Computed values

LaFeIrGa2 (space group I-4m2) / DFT-PBEsol / V/N: 17.9 Å³ per atom
MoRuCoAl (space group Pmmm, orthorhombic) / DFT-r2SCAN / bulk modulus K: 229 GPa
ZnAg7 (space group Fm-3m) / DFT-PBEsol / density of states within about 0.2 eV of the Fermi energy: 0.285 states/eV per atom
β-arsenic telluride, uniaxial strain ∥ [0001]: +2.4% / DFT-r2SCAN / computed VBM–CBM gap: 0.31 eV [lab value: unstrained As2Te3 (amorphous): optical gap = 0.83 eV (298 K, from (αħω)^1/2 extrapolation)]
V3CuN (space group Pm-3m, cubic) / DFT-PBEsol / V/N: 11.5 Å³ per atom
AgBiTe (space group C2/c, monoclinic) / r²SCAN+SOC / effective mass of electrons: 0.22 m_0
Mo2CrRhN (space group P4/mmm) / DFT-PBEsol / formation energy from the elements: -0.28 eV atom⁻¹
carbon dioxide-III / DD-r²SCANH / computed VBM–CBM gap: 12.00 eV
C14H4S12 (space group P-1), +2.4% biaxial strain in the (010) plane / N12-SX / computed VBM–CBM gap: 2.15 eV
C4H4S2 (space group P21) / DFT (LDA) / formation energy from the elements: 0.21 eV atom⁻¹
UCuC2 (space group P4/nmm) / DFT-PBEsol / computed VBM–CBM gap: 0.00 eV
FeRhNi4 (space group Amm2, orthorhombic) / DFT-PBEsol / formation energy from the elements: -0.03 eV atom⁻¹
V5Mn4Cu (space group P4/mmm, tetragonal), under 3 GPa / DFT-r2SCAN / unit cell dimension a: 2.859 Å / unit cell dimension c: 14.32 Å / mass density: 7.632 g/cc / average nearest-neighbor distance ⟨dNN⟩: 2.461 Å / smallest first-neighbour distance of copper: 2.538 Å / longest Cu–neighbour distance in the first coordination sphere: 2.890 Å
AuIn2 (space group Pnma), +2% biaxial strain in the (010) plane / DFT-PBEsol / half-trace of the in-plane stress tensor (compression negative): 1.312 GPa
YZn2Ga2 (space group P4/nmm, tetragonal) / SevenNet-0 (machine-learned potential) / GH: 11.57 GPa / modulus of elasticity (Hill average): 32.99 GPa / elastic tensor component C11: 81.51 GPa / elastic tensor component C12: 64.79 GPa / elastic tensor component C13: 67.91 GPa / elastic tensor component C33: 112.8 GPa
TiTaO4 (space group I-4m2, tetragonal), +1.6% biaxial strain in (001), no Poisson relaxation / MACE-MPA-0 (machine-learned potential) / energy difference ΔE with respect to the unstrained lattice: 7.646 meV atom⁻¹ / half-trace of the in-plane stress tensor (compression negative): 5.827 GPa
SrMg2Pd (space group Cmcm, orthorhombic) / DFT (LDA) (remark: doubtful: it includes the strain energy of another functional's geometry) / formation energy from the elements: -0.45 eV atom⁻¹
zinc oxide (space group P3m1, trigonal), +3.6% biaxial strain in (0001), no Poisson relaxation / BLYP / computed VBM–CBM gap: 0.74 eV [lab value: unstrained ZnO (phase not stated): band gap = 3.2 eV (probably optical gap)]
Pt2Cu3 (space group R-3m) / DFT-HSE06 / density of states within about 0.2 eV of the Fermi energy: 0.324 states/eV per atom
Mg2MnBr6 (space group R-3, rhombohedral) / r²SCAN+rVV10 / formation energy from the elements: -1.76 eV atom⁻¹
LuBiSi2O7 (space group C2, monoclinic) / DFT-PBEsol / median of the optical transition energies: 8.462 eV
Y2FeO4 (space group I4/mmm), at 6 GPa / DFT-r2SCAN / total magnetic moment per atom: 0.42 Bohr magnetons per atom
NiNa2CuO4 (space group P2/m, monoclinic) / DFT-PBEsol / V/N: 10.1 Å³ per atom
NiAs-type beryllium telluride (space group P6_3/mmc, hexagonal), under 10 GPa / DFT-HSE06 / density of states within about 0.2 eV of the Fermi energy: 0.099 states/eV per atom
ZnInGaSe3Te (space group P1, triclinic), P1 ordering, 100% unlike pairs / DFT-HSE06 / V/N: 28.0 Å³ per atom
IrCr2SbO8 (space group Cmmm, orthorhombic), cell parameters taken from IrCr2BiO8 / DFT-PBEsol / total magnetic moment per atom: 0.33 Bohr magnetons per atom
YNi2B2 (space group Fddd, orthorhombic) / BEEF-vdW / formation energy from the elements: -0.38 eV atom⁻¹
TiZnCu (space group P6/mmm, hexagonal) / PET-OMAD-S (machine-learned potential) / bulk modulus K: 122 GPa
Si5C2Sn3 (space group Cm, monoclinic), under uniaxial strain of +2% in the [010] direction, other dimensions fixed / BEEF-vdW / computed VBM–CBM gap: 0.00 eV
SrIn2SnO6 (space group R-3), +0.5% biaxial strain in the (0001) plane / LAK / computed direct band gap: 3.015 eV
Rh4Ni (space group R-3m, rhombohedral) / DFT-PBEsol / density of states within about 0.2 eV of the Fermi energy: 1.440 states/eV per atom / spin polarisation of the electronic states near the Fermi level: -12.99 % / GH: 155.8 GPa / modulus of elasticity (Hill average): 394.0 GPa / elastic tensor component C11: 518.0 GPa / elastic tensor component C12: 178.8 GPa
MgGeIn2Ga2O8 (space group Cm) / DFT-r2SCAN / V/N: 11.9 Å³ per atom